Simulation summary

Ga₂O₂Se (space group I4/mmm, #139) | r²SCAN | average DOS within approximately ±0.2 eV of the Fermi level: 0.185 states/eV per atom
GeSi₄C (space group P3m1, #156), under biaxial strain of -2% in the (0001) plane | PBEsol | average DOS within approximately ±0.2 eV of the Fermi level: 0.180 states/eV per atom | average in-plane stress (σxx + σyy)/2 (tensile > 0): -3.647 GPa
indium suboxide (space group Pn3̄m, #224), P = 2 GPa | r²SCAN | average DOS within approximately ±0.2 eV of the Fermi level: 0.395 states/eV per atom
Cd₂HfZrO₆ (space group Fm3̄m, #225) | PBEsol (remark: doubtful) | average DOS within approximately ±0.2 eV of the Fermi level: 0.067 states/eV per atom
CaZn5 (space group P6/mmm) | PBEsol+SOC | average DOS within approximately ±0.2 eV of the Fermi level: 0.335 states/eV per atom
AuGaSeTe (space group R3m), +1% biaxial strain in the (0001) plane | vdW-DF-cx | average DOS within approximately ±0.2 eV of the Fermi level: 0.188 states/eV per atom | mean carrier speed at the Fermi energy: 3.737 10⁵ m/s
Ta2Se5 (space group Cmmm) | PBEsol | average DOS within approximately ±0.2 eV of the Fermi level: 0.580 states/eV per atom
Ti₂W₃ (space group Fmmm, #69), under biaxial strain of -2.25% in the (010) plane, other dimensions fixed | PBE | average DOS within approximately ±0.2 eV of the Fermi level: 1.089 states/eV per atom | energy relative to the unstrained structure: 26.67 meV atom⁻¹ | average in-plane stress (σxx + σyy)/2 (tensile > 0): -11.89 GPa
CuGe₃Te₄ (space group Cmmm, #65), P = 8 GPa | WC | average DOS within approximately ±0.2 eV of the Fermi level: 0.350 states/eV per atom
LaB₂C₂ (space group P4/mbm, #127), under biaxial strain of +2% in the (001) plane | LDA | average DOS within approximately ±0.2 eV of the Fermi level: 0.215 states/eV per atom
VZn₃ (space group Pm3̄m, #221) | PBEsol | average DOS within approximately ±0.2 eV of the Fermi level: 0.464 states/eV per atom | mean carrier speed at the Fermi energy: 3.785 10⁵ m/s
SnWS₄ (space group Cm, #8) | optB86b-vdW | average DOS within approximately ±0.2 eV of the Fermi level: 0.324 states/eV per atom
ZrTiSi₂ (space group Pmn2₁, #31) | PBEsol | average DOS within approximately ±0.2 eV of the Fermi level: 0.290 states/eV per atom
HfPtSe₄ (space group C2/m, #12), under biaxial strain of -2.4% in the (100) plane, other dimensions fixed | LDA | average DOS within approximately ±0.2 eV of the Fermi level: 0.236 states/eV per atom | energy relative to the unstrained structure: 11.01 meV atom⁻¹ | average in-plane stress (σxx + σyy)/2 (tensile > 0): -3.357 GPa
GeSi₂C₂Sn (space group Cm, #8), uniaxially strained by +0.5% along [010] | optB88-vdW | average DOS within approximately ±0.2 eV of the Fermi level: 0.055 states/eV per atom
Pd3Au (space group Pm-3m), on the lattice of Cu3Au | revPBE (remark: doubtful) | average DOS within approximately ±0.2 eV of the Fermi level: 1.062 states/eV per atom
Cu₂IrGa (space group Fm3̄m, #225), P = 15 GPa | PBE | average DOS within approximately ±0.2 eV of the Fermi level: 0.420 states/eV per atom | mean carrier speed at the Fermi energy: 7.154 10⁵ m/s
AgCu₅Sn₂ (space group Pm, #6), ε = +1.5% along [100], all other strain components zero | LDA | average DOS within approximately ±0.2 eV of the Fermi level: 0.266 states/eV per atom | energy relative to the unstrained structure: 1.166 meV atom⁻¹ | axial stress under uniaxial loading (tensile positive): 2.052 GPa
Au7Cu (space group C2/m), +3% biaxial strain in the (100) plane | LDA (remark: doubtful: the k-mesh, or the interpolation on it, may be too coarse) | average DOS within approximately ±0.2 eV of the Fermi level: 0.281 states/eV per atom
NiPd (space group P-6m2) | r²SCAN | average DOS within approximately ±0.2 eV of the Fermi level: 1.362 states/eV per atom | DOS spin polarization near EF: -80.73 % | maximum local spin moment: 0.939 μ_B
Cu5S4Te (space group Cm) | PBE+D3(BJ) | average DOS within approximately ±0.2 eV of the Fermi level: 0.751 states/eV per atom
GeSi2C3 (space group P3m1) | PBE | average DOS within approximately ±0.2 eV of the Fermi level: 0.218 states/eV per atom
MnFePd₃Ni₃ (space group P4̄m2, #115), uniaxially strained by -0.5% along [110] | PBEsol | average DOS within approximately ±0.2 eV of the Fermi level: 0.687 states/eV per atom | DOS spin polarization near EF: -54.37 % | maximum local spin moment: 3.670 μ_B
MnFeNi₆ (space group P4/mmm, #123) | LAK | average DOS within approximately ±0.2 eV of the Fermi level: 0.356 states/eV per atom | DOS spin polarization near EF: -17.71 % | maximum local spin moment: 3.709 μ_B
IrCo₅ (space group Amm2, #38) | r2SCAN+rVV10 | average DOS within approximately ±0.2 eV of the Fermi level: 0.842 states/eV per atom | DOS spin polarization near EF: -49.71 % | maximum local spin moment: 1.940 μ_B
MnCuZnAl (space group P4mm, #99), P = 4 GPa | LDA | average DOS within approximately ±0.2 eV of the Fermi level: 0.446 states/eV per atom | mean carrier speed at the Fermi energy: 4.250 10⁵ m/s | DOS spin polarization near EF: -25.82 % | maximum local spin moment: 2.233 μ_B
Sr₂ZrRuO₆ (space group I4/m, #87), uniaxially strained by +1.6% along [001] | optB88-vdW | average DOS within approximately ±0.2 eV of the Fermi level: 0.275 states/eV per atom | DOS spin polarization near EF: -95.57 % | maximum local spin moment: 1.396 μ_B
AgZn (space group P4/mmm, #123) | r²SCAN | average DOS within approximately ±0.2 eV of the Fermi level: 0.233 states/eV per atom | mean carrier speed at the Fermi energy: 15.12 10⁵ m/s
SnNbMoSe₆ (space group P3m1, #156) | PBE | average DOS within approximately ±0.2 eV of the Fermi level: 0.411 states/eV per atom
IrPtGeSi (space group Pm) | LAK | average DOS within approximately ±0.2 eV of the Fermi level: 0.139 states/eV per atom
Pt2GeSi (space group Pmc21), +2.25% shear strain between [001] and [100] | PBE | average DOS within approximately ±0.2 eV of the Fermi level: 0.232 states/eV per atom
HfCoPdSi2 (space group Cmme) | r²SCAN | average DOS within approximately ±0.2 eV of the Fermi level: 0.533 states/eV per atom